Calculated properties

1. Sr2Ca8Mg [P4/mmm]: r2SCAN Fermi-level density of states 1.20 per eV per atom
2. Ca2LaOSn [P4/mmm]: r2SCAN Fermi-level density of states 0.58 per eV per atom
3. Ag3Ga3Zn [P63/m]: r2SCAN Fermi-level density of states 0.27 per eV per atom
4. Ga5MnRh6 [Cmmm]: r2SCAN Fermi-level density of states 0.18 per eV per atom
5. Rh2Sn3Y2 [C2/m]: r2SCAN Fermi-level density of states 0.56 per eV per atom
6. Co8Ni3 [C2/m]: r2SCAN Fermi-level density of states 0.75 per eV per atom
7. GaLaPRh2 [P4/nmm]: r2SCAN Fermi-level density of states 0.68 per eV per atom
8. PdPt4Zr [Cmcm]: r2SCAN Fermi-level density of states 0.57 per eV per atom
9. InMg2SiSr [I4mm]: r2SCAN Fermi-level density of states 0.23 per eV per atom
10. K3PuTe6Zr2 [C2/m]: r2SCAN+rVV10 Fermi-level density of states 0.34 per eV per atom
11. Co5NbSc4 [P4/mmm]: r2SCAN Fermi-level density of states 0.46 per eV per atom
12. HfTaTe4 [P2/m]: r2SCAN+rVV10 Fermi-level density of states 0.45 per eV per atom
13. AgAuPdPt [R3m]: r2SCAN Fermi-level density of states 0.63 per eV per atom
14. Ti6NiAl2 [P-62m]: r2SCAN Fermi-level density of states 0.96 per eV per atom
15. LaMnPdSi2 [I-4m2]: r2SCAN Fermi-level density of states 0.30 per eV per atom
16. ScTi2Fe9 [R-3m]: r2SCAN Fermi-level density of states 0.40 per eV per atom
17. PtSbTe [Pmn21]: r2SCAN+rVV10 Fermi-level density of states 0.52 per eV per atom
18. Au2La6Ru [P21/c]: r2SCAN Fermi-level density of states 0.99 per eV per atom
19. EuAg2 [Imma]: r2SCAN Fermi-level density of states 0.45 per eV per atom
20. CrNbPd14 [P4/mmm]: r2SCAN Fermi-level density of states 1.05 per eV per atom
21. MoCoNi2 [I-4m2]: r2SCAN Fermi-level density of states 0.66 per eV per atom
22. CoLa2Ru2 [Immm]: r2SCAN Fermi-level density of states 0.75 per eV per atom
23. In3NiSr [Pnma]: r2SCAN Fermi-level density of states 0.38 per eV per atom
24. Ga3Ta [Imm2]: r2SCAN Fermi-level density of states 0.40 per eV per atom